Calculations on C_i at the asymmetric Σ17 61.9° (1 -5 5)/(-7 -1 1) GB in fluorite CoSi2 (ML-potential energy ranking 14 of 107 (1 = lowest energy), solute loading 0.99 atoms per nm²) with RPBE (remark: not checked against measurements) yield a segregation energy (segregated site minus most favorable site in bulk CoSi2) of -0.07 eV.